Calculated properties

According to PBEsol, As2 Sc1 V1 (space group R-3m) ((0001) plane strained biaxially by +1.6%) has a mean density of states in a window of roughly ±0.2 eV centred on E_F of 0.943 states/eV per atom, a mean magnitude of the group velocity on the Fermi surface of 2.138 10⁵ m/s, a spin polarization around the Fermi energy of 74.56 %, a highest spin magnetic moment among all atomic sites of 1.635 Bohr magnetons, an elastic strain energy of 4.130 meV/atom and a mean biaxial stress (tension positive) of 2.394 GPa.